DFT results

Compound	Symmetry	Case	Method	Remark	Specific surface energy [J/m^2]
orthorhombic ordered In0.6Ga0.2Al0.2Sb (100) surface	Imm2, orthorhombic	9.0 Å film	r2SCAN+SOC	doubtful: it includes the strain energy of another functional's geometry	0.5
tetragonal Ti2Ga3 (100) surface	P4/m, tetragonal	15.5 Å film	PBEsol	-	1.8
tetragonal Zr2ZnIn (100) surface	I4/mmm, tetragonal	10.8 Å film	HSE06	doubtful: it includes the strain energy of another functional's geometry	1.6
cubic Ti3Te (111) surface	Pm-3m, cubic	9.4 Å film	HSE06	doubtful: it includes the strain energy of another functional's geometry	1.4
tetragonal Np2Rh2In (100) surface	P4/mbm, tetragonal	3.7 Å film	PET-OMat-S (machine-learned potential)	-	1.3
tetragonal ScMo2Al4 (101) surface	I4/mmm, tetragonal	4.1 Å film	r2SCAN	-	1.8
tetragonal CsNaHgTe2 (100) surface	I-4m2, tetragonal	11.9 Å film	WC	-	0.3
MgTa4Rh5	P4/mmm	(110) surface, 8.2 Å film	MS-PBEl	doubtful: it includes the strain energy of another functional's geometry	2.4
orthorhombic SrCa2Te3 (001) surface	Immm, orthorhombic	13.6 Å film	r2SCAN	-	0.7
orthorhombic Nb3V5 (100) surface	Cmmm, orthorhombic	7.8 Å film	HSE06	doubtful: it includes the strain energy of another functional's geometry	2.4
hexagonal GdCuGe (11-20) surface	P63/mmc, hexagonal	6.3 Å film	PBEsol	-	1.7
tetragonal MnRu5Ga4 (110) surface	P4/mmm, tetragonal	8.4 Å film	r2SCAN	doubtful	2.0
orthorhombic YZn2Sn2 (001) surface	Cmcm, orthorhombic	4.3 Å film	r2SCAN	doubtful: it includes the strain energy of another functional's geometry	0.8
trigonal SrAu2AgZn2 (10-10) surface	P-3m1, trigonal	15.4 Å film	r2SCAN	-	1.0
CaNiGa4	Pmma	(001) surface, 20.5 Å film	PET-OMat-S (machine-learned potential)	-	0.6
orthorhombic MoIr2 (100) surface	Pnma, orthorhombic	9.5 Å film	r2SCAN	-	3.1
Co5Cu	P-6m2	(11-20) surface, 6.2 Å film	HISS	doubtful: it includes the strain energy of another functional's geometry	1.1
tetrataenite (FeNi)	-	(110) surface plane, 8.7 Å film	SevenNet-0 (machine-learned potential)	-	2.1
Fe2Ir	C2/m	(110) surface, 10.5 Å film	HISS	doubtful: it includes the strain energy of another functional's geometry	2.3
Heusler HfNi2Al (110) surface	-	8.5 Å film	HSE06	doubtful: it includes the strain energy of another functional's geometry	1.8
rhombohedral LaNiCuGa (11-20) surface	R3m, rhombohedral	10.5 Å film	r2SCAN	-	1.3
tetragonal Mg4HfAg5 (101) surface	P4/mmm, tetragonal	6.3 Å film	MACE-MPA-0 (machine-learned potential)	-	1.1
CuPt-ordered InGaSb2	R3m	(11-20) surface, 8.9 Å film	PET-OMAD-S (machine-learned potential)	-	0.4
tetragonal SrCa2Zn3 (101) surface	P4/mmm, tetragonal	10.5 Å film	r2SCAN+rVV10	-	0.9
tetragonal K2HgSnSe4 (001) surface	I-42m, tetragonal	10.4 Å film	HISS	doubtful: it includes the strain energy of another functional's geometry	0.7
hexagonal Ba2AuCuAs2 (11-20) surface	P-6m2, hexagonal	4.4 Å film	vdW-DF-C09	doubtful: it includes the strain energy of another functional's geometry	0.9
tetragonal MoCo2Al (110) surface	P4/mmm, tetragonal	3.8 Å film	LDA	doubtful: it includes the strain energy of another functional's geometry	3.0
trigonal CsLiTeCl6 (11-20) surface	P312, trigonal	6.6 Å film	r2SCAN	-	0.2
monoclinic Zr2PtGe (100) surface	P21/m, monoclinic	10.2 Å film	r2SCAN	-	1.8
tetragonal Tl2HgSnTe4 (100) surface	I-42m, tetragonal	8.4 Å film	PBEsol	-	0.2
Tl4InBr5	I4/m	(110) surface, 7.3 Å film	HSE06	-	0.1
cubic Pt3In8Ga (111) surface	Pm-3m, cubic	3.7 Å film	MACE-MPA-0 (machine-learned potential)	-	0.6